First-principles data

MgCo3O4 (Pm) was studied in PET-OMat-S (machine-learned potential), where its lowest optical phonon frequency at Γ (imaginary shown as negative) equals 82.71 cm-1. B2FePd (Amm2, #38) was studied in SevenNet-0 (machine-learned potential) (remark: doubtful: it relaxed to a cell whose proportions differ from the given one's by over 8%), where its V/N equals 9.3 A^3/atom. Within PET-OMAD-S (machine-learned potential), As2CuIn3Se2 (P-4m2, #115) is found to have a formation energy from the elements of -0.29 eV atom⁻¹. Ag2AuBr3 (Cmcm, #63) was studied in DFT (PBEsol), where its formation energy from the elements equals -0.27 eV atom⁻¹.